Compound & Case & Functional & Remark & Result \\
\hline
clean β-Ga2O3(010) slab & C atom (in C4H10AlO; bonded to H, O and 2 C) of reacted AlMe2(OiPr) (split into C4H10AlO (on Ga and O) and CH3 (on Ga)), θ = 0.73 nm⁻² & r2SCAN+rVV10 & the surface is metastable, as it has a lower form; other products may be lower & bond length C-H 1.10 Å; bond length C-O 1.45 Å; bond length C-C 1.51 Å; height above the adsorbate-free surface's top heavy atom 2.8 Å \\
α-cristobalite SiO2(101) with 4.9 single silanols per nm² & C atom (in C9H17N2O3Ti; bonded to H, 2 C and Ti) of the adsorbed product of the step O-Ti(C5H5)(NMe2)2* + O3 → O-Ti(NMe2)2(C5H5O3)* (earlier: TiCp(NMe2)3 binds at O-H and loses NMe2 as HNMe2), coverage 0.61 per nm² & r2SCAN+rVV10 & the product may have lower forms & bond length C-H 1.10 Å; shortest bond length C-C 1.47 Å; longest bond length C-C 1.53 Å; bond length C-Ti 2.16 Å; height above the adsorbate-free surface's top heavy atom 2.6 Å \\
Ru(0001) slab with an ordered (2×2) overlayer of O adatoms in threefold hcp positions (¼ monolayer) & C atom (bonded to 3 H and C) of intact adsorbed Si(nPr)(OMe)3, θ = 0.57 nm⁻² & r2SCAN+rVV10 & - & bond length C-H 1.09 Å; bond length C-C 1.52 Å; height above the adsorbate-free surface's top heavy atom 2.7 Å \\
clean, distorted cubic TaN(100) surface & C atom (bonded to H, 2 C and Mg; one of 4 alike) of intact adsorbed MgCp2, θ = 0.65 nm⁻² & r2SCAN+rVV10 & the thin slab distorts; the surface is metastable, as it has a lower form; partly dissociated, with a bond stretched by over 18% & bond length C-H 1.08 Å; shortest bond length C-C 1.41 Å; longest bond length C-C 1.42 Å; bond length C-Mg 2.36 Å; height above the adsorbate-free surface's top heavy atom 3.4 Å \\
bare wurtzite ZnO(10-10) surface & C atom (in C9H21O3Ti; bonded to H, O and 2 C; C-O 1.44 Å, C-C 1.51 to 1.52 Å; one of 2 alike) of the adsorbed product of the step Ti(OiPr)4 → Ti(OiPr)3* + OiPr*, θ = 0.75 nm⁻² & r2SCAN+rVV10 & the product may have lower forms & bond length C-H 1.10 Å; height above the adsorbate-free surface's top heavy atom 2.3 Å \\
clean C54-TiSi2(001) & C atom (bonded to H, C and 2 Co, and to Ti of the surface) of intact adsorbed dicobalt hexacarbonyl tert-butylacetylene, θ = 0.64 nm⁻² & r2SCAN+rVV10 & the thin slab distorts; the surface is metastable, as it has a lower form; partly dissociated, with a bond stretched by over 18% & bond length C-H 1.13 Å; bond length C-C 1.35 Å; shortest bond length C-Co 1.96 Å; longest bond length C-Co 1.98 Å; bond length C-Ti (to the surface) 2.04 Å; height above the adsorbate-free surface's top heavy atom 2.0 Å \\
pristine In0.5Ga0.5As (110) facet & C atom (bonded to 3 H and C) of intact adsorbed acetic acid, θ = 0.69 nm⁻² & r2SCAN+rVV10 & the alloy is an ordered stand-in & bond length C-H 1.09 Å; bond length C-C 1.48 Å; height above the adsorbate-free surface's top heavy atom 2.6 Å \\
bare Mo(110) slab & C atom (bonded to 3 H and Al) of intact adsorbed AlMeCl2, θ = 0.89 nm⁻² & r2SCAN+rVV10 & at best metastable, as a reacted form is lower & bond length C-H 1.09 Å; bond length C-Al 1.95 Å; height above the adsorbate-free surface's top heavy atom 4.1 Å \\
bare Si(100), with buckled dimers (p(2×2)) & C atom (bonded to 3 H and C; one of 9 alike) of intact adsorbed Ta(NtBu)(NEt2)3, coverage 0.42 per nm² & r2SCAN+rVV10 & at best metastable, as a reacted form is lower & bond length C-H 1.09 Å; bond length C-C 1.52 Å; height above the adsorbate-free surface's top heavy atom 4.1 Å \\
bare rutile TiO2(110) & C atom (in C6H14N; bonded to H, N and 2 C; one of 2 alike) of the adsorbed product of the step SiH3(NiPr2) → SiH3* + NiPr2*, coverage 0.87 per nm² & r2SCAN+rVV10 & the product may have lower forms & bond length C-H 1.09 Å; bond length C-N 1.48 Å; shortest bond length C-C 1.52 Å; longest bond length C-C 1.53 Å; height above the adsorbate-free surface's top heavy atom 2.1 Å \\
bare Si0.5Ge0.5(100) in the p(2×2) buckled-dimer reconstruction & C atom (bonded to 3 H and C; one of 2 alike) of intact adsorbed acetylacetone (enol), θ = 0.82 nm⁻² & r2SCAN+rVV10 & one random arrangement of the alloy & bond length C-H 1.09 Å; bond length C-C 1.51 Å; height above the adsorbate-free surface's top heavy atom 2.0 Å \\
bare Ta(110) slab & C atom (bonded to 3 H and C) of intact adsorbed EtSH, θ = 0.81 nm⁻² & r2SCAN+rVV10 & at best metastable, as a reacted form is lower & bond length C-H 1.09 Å; bond length C-C 1.51 Å; height above the adsorbate-free surface's top heavy atom 4.1 Å \\
bare Al(111) & C atom (bonded to 3 H and C; one of 2 alike) of intact adsorbed iPrOH, coverage 0.91 per nm² & r2SCAN+rVV10 & - & bond length C-H 1.09 Å; bond length C-C 1.51 Å; height above the adsorbate-free surface's top heavy atom 4.3 Å \\
fluorinated monoclinic HfO2(-111), with 18.3 F per nm² & C atom (bonded to H, N and 2 C; one of 2 alike) of intact adsorbed SiH3(NiPr2), coverage 0.76 per nm² & r2SCAN+rVV10 & the surface is metastable, as it has a lower form; a bond of the surface opens & bond length C-H 1.09 Å; bond length C-N 1.48 Å; bond length C-C 1.53 Å; height above the adsorbate-free surface's top heavy atom 3.1 Å \\
bare Cu(100) & C atom (bonded to H, 2 C and Hf; one of 5 alike) of intact adsorbed HfCp(NMe2)3, coverage 0.99 per nm² & r2SCAN+rVV10 & - & bond length C-H 1.08 Å; shortest bond length C-C 1.41 Å; longest bond length C-C 1.42 Å; bond length C-Hf 2.57 Å; height above the adsorbate-free surface's top heavy atom 5.2 Å \\
bare GaN(10-10) & C atom (in C8H13Pt; bonded to H, 2 C and Pt; one of 2 alike) of reacted Pt(MeCp)Me3 (split into C8H13Pt (on Ga and N) and CH3 (on Ga)), coverage 1.01 per nm² & r2SCAN+rVV10 & other products may be lower & bond length C-H 1.08 Å; shortest bond length C-C 1.39 Å; longest bond length C-C 1.53 Å; bond length C-Pt 2.27 Å; height above the adsorbate-free surface's top heavy atom 2.3 Å \\
amorphous Al2O3 surface with OH at an areal density of 7.2 nm⁻² & C atom (in a molecule with no bond to the surface; bonded to H, 2 C and Pt; one of 4 alike) of intact adsorbed Pt(MeCp)Me3, θ = 0.90 nm⁻² & r2SCAN+rVV10 & one small patch, and a learned potential made the glass; the surface is metastable, as it has a lower form & bond length C-H 1.08 Å; bond length C-C 1.43 Å; bond length C-Pt 2.33 Å; height above the adsorbate-free surface's top heavy atom 2.2 Å \\